Computed values

* hydroxylated α-cristobalite SiO2(101) (single silanols, 4.9 OH/nm²), band of the bend of OH bonded to Si (mixed with the Si-O stretch of OH bonded to Si; one mode per cell) at the reacting site before the step O-Hf(OMe)3* → O-HfH(OMe)2* + H2C=O (earlier: Hf(OMe)4 monomer binds at O-H and loses OMe as MeOH), 1.6 nm² surface cell: rev-vdW-DF2 (remark: such values missed their lab check in r2SCAN+rVV10) harmonic wavenumber 882 cm⁻¹
* bare (0001)-oriented Ru, band of the C-H stretch of CH bonded to two C and Co (5 modes per cell) at the reacting site after the step CoCp(CO)2 → Co(C5H5)(CO)* + CO*, 1.0 nm² surface cell: r2SCAN+rVV10 (remark: such values missed their lab check in r2SCAN+rVV10; the product may have lower forms) harmonic band position averaged over modes with intensities as weights 3225 cm⁻¹, anharmonic frequency (Morse estimate) 3099 cm⁻¹, harmonic frequency with H replaced by D 2394 cm⁻¹
* bare Al(111), band of the antisymmetric Si-C stretch of CH3 bonded to Si (one mode per cell) at the reacting site after the step SiMe3* → SiMe2* + Me* (earlier: SiMe3(NMe2) dissociates at its bond to NMe2), 1.1 nm² cell: rev-vdW-DF2 (remark: such values missed their lab check in r2SCAN+rVV10; the product may have lower forms) harmonic wavenumber 619 cm⁻¹
* hydroxyl-covered monoclinic HfO2(001) with 7.6 bridged OH groups per nm², band of the O-H stretch of OH bonded to two Hf (one mode per cell) at the reacting site before the step O-H* + (O)2HfCl2* → (O)3HfCl* + HCl (earlier: HfCl4 binds at O-H and loses Cl as HCl, then the grafted group loses Cl as HCl to another O-H; one surface proton had also moved), 1.1 nm² surface cell: r2SCAN+rVV10 (remark: such values missed their lab check in r2SCAN+rVV10) harmonic wavenumber 3813 cm⁻¹, anharmonic frequency (Morse estimate) 3627 cm⁻¹, harmonic frequency with H replaced by D 2775 cm⁻¹